Task: estimate the r2SCAN result for tetragonal VWFe2 in P4/mmm, no. 123.
Answer: states at Fermi level with spin-orbit coupling 0.82 per eV per atom and cohesive energy with spin-orbit coupling 5.26 eV/atom

Task: estimate the r2SCAN result for monoclinic Zr5Te in C2/m, no. 12.
Answer: states at Fermi level with spin-orbit coupling 0.93 per eV per atom